V<sub>2</sub>Al<sub>3</sub> in C2/m, +1% uniaxial strain along [001] | PET-OMAD-S (machine-learned potential) | strain-induced change in total energy: 0.756 meV atom⁻¹ | uniaxial tensile stress (negative in compression): 1.642 GPa